a single gas-phase pair of neutral Cl and Nb atoms (lowest electronic state found, relative to the separate atoms) was studied in scalar-relativistic PBE0 (remark: not checked against measurements), where its interaction energy (2 Å apart) equals -3.559 eV.
Within r2SCAN+rVV10, vacant O site near the boundary between non-crystalline SiO2 and non-crystalline InGaZnO4 (model 2) (3.4 Å into the amorphous InGaZnO4 from interface 2, total charge 0, reaction: the O vacancy + H2 → 2 H on its cations) (remark: one path at one site in one model; not checked against measurements) is found to have an energy of the initial state relative to the neutral site alone and H2 in the gas of 0.48 eV, an energy of the transition state relative to the neutral site alone and H2 in the gas of 1.04 eV and an energy of the final state relative to the neutral site alone and H2 in the gas of 0.19 eV.
Within transition-state theory on HSE06-D3(BJ)//r2SCAN+rVV10, MoCl5 adsorbed on a full inhibitor layer of CF3COOH (bound by CF3COOH + OH* → C2O2F3* + H2O; 3.4 per nm²) on OH-terminated amorphous SiO2 (4.1 OH nm⁻²) (1.45 nm² cell) (remark: not checked against measurements; one patch of a glass that a learned potential made; the slab has a lower form; with estimated vibrations) is found to have a log10 of the rate constant of molecular desorption in s⁻¹ (250 °C) of 12.7.
Within LC-ωPBE-D3(BJ)/SMD//B3LYP-D4, the wet-etch step in which aqueous H3O⁺ cleaves the Si-Si bond of the Si cluster model Si(OH)3-SiH3 by acid hydrolysis (3 further explicit waters, etchant at 1 mol/L, associative path) (remark: this method missed its lab check; probably too high, as the hydronium must stay beside the bond) is found to have a Gibbs energy barrier at 25 °C (largest rise from the reactants or any minimum reached first) of 156.0 kJ/mol and a log10 of the Eyring rate per bond in s⁻¹ (25 °C, 1 mol/L of etchant) of -14.5.